Formula & Symmetry & System & Functional & Electron work function [eV] \\
\hline
TiPdGe & No. 187 & (11$\bar{2}$0) slab, 4.3 Å film & rMS-RPBEl & 4.38 \\
TaCo$_{6}$Si$_{6}$ & No. 191 & (10$\bar{1}$1) slab, 3.6 Å film & r2SCAN+rVV10 & 4.94 \\